Calculated properties

CoSnCl2F4 (space group P-1)
functional: r²SCAN
remark: doubtful: it relaxed to a cell whose proportions differ from the given one's by over 8%
mean electron effective mass: 1.23 electron masses

AgAlCl3Br (space group P1)
functional: mTASK
mean electron effective mass: 0.71 electron masses

AuPS2 (space group Cm)
functional: r2SCAN+D3(BJ)
remark: doubtful
mean electron effective mass: 0.37 electron masses

K2PF5 (space group I4mm, No. 107)
functional: r2SCAN+D3(BJ)
mean electron effective mass: 1.04 electron masses

BaLuAgSe3 (space group Cmcm, No. 63)
functional: r2SCAN+D3(BJ)
mean electron effective mass: 0.60 electron masses

Sr2AuO2Cl (space group R-3m, No. 166)
functional: vdW-DF2
mean electron effective mass: 0.64 electron masses

Mg2ScTaO6 (space group R3, No. 146)
functional: PBEsol
mean electron effective mass: 1.72 electron masses

Sn2Bi2Te5 (space group P-3m1, No. 164)
functional: rVV10
mean electron effective mass: 0.12 electron masses

Zn2CdTe3 (space group Cmc21, No. 36)
functional: r2SCAN+D3(BJ)-ATM
mean electron effective mass: 0.11 electron masses

In2GaAuO6 (space group P-1, No. 2)
functional: HSE06
mean electron effective mass: 0.26 electron masses

Al5PAs2Sb2 (space group Imm2, No. 44)
functional: r²SCAN
mean electron effective mass: 0.25 electron masses

BeHgCdS3 (space group Imm2, No. 44)
functional: r²SCAN
mean electron effective mass: 0.18 electron masses

CdBi2HfO6 (space group R3, No. 146)
functional: HSE06
mean electron effective mass: 0.77 electron masses

Ga3InP3Sb (space group Amm2, No. 38)
functional: mTASK
mean electron effective mass: 0.17 electron masses

Ag2NbAsO6 (space group P-1, No. 2)
functional: AM05
mean electron effective mass: 0.70 electron masses

Fr2K6Te3Se (space group Fmm2, No. 42)
functional: SCAN
mean electron effective mass: 0.31 electron masses

Ca2PtH4 (space group I4/mmm, No. 139)
functional: LDA
mean electron effective mass: 0.14 electron masses

Na2H2ClF3 (space group Pm, No. 6)
functional: HLE17
mean electron effective mass: 0.63 electron masses

NbRuAs (space group F-43m)
functional: HSE06
mean electron effective mass: 0.30 electron masses

CaGaAsO (space group P63mc, No. 186)
functional: LDA
mean electron effective mass: 0.12 electron masses

NaYRuH6 (space group F-43m, No. 216)
functional: HSE06
mean electron effective mass: 0.67 electron masses

ZrMo2Se8 (space group P-3m1)
functional: rVV10
remark: doubtful: the gap is so narrow that the bands may be inverted
mean electron effective mass: 0.62 electron masses

NaRa2O6I (space group Fm-3m)
functional: r²SCAN
mean electron effective mass: 0.46 electron masses

In2Te5(I) (space group Cc)
functional: r2SCAN+D3(BJ)
mean electron effective mass: 0.33 electron masses

InGa2AlSb4 (space group I-4, No. 82)
functional: LDA
mean electron effective mass: 0.02 electron masses

ordered MgS0.25Te0.75 (space group Pmn21, No. 31)
functional: SCAN+rVV10
mean electron effective mass: 0.22 electron masses

Al2B4As3Sb3 (space group P3m1, No. 156)
functional: PBEsol
mean electron effective mass: 0.17 electron masses

NaSr2TlCl6 (space group R3, No. 146)
functional: PBEsol
mean electron effective mass: 1.00 electron masses

Tl2ZrBr6 (space group C2/m, No. 12)
functional: PBEsol
mean electron effective mass: 1.38 electron masses

NaCaP (space group F-43m, No. 216)
functional: PBEsol
mean electron effective mass: 0.66 electron masses

Rb2InGaS4 (space group P2/m, No. 10)
functional: PBEsol
mean electron effective mass: 0.25 electron masses

strontium hexafluorogermanate (space group R-3, No. 148)
functional: HSEsol+SOC
mean electron effective mass: 0.61 electron masses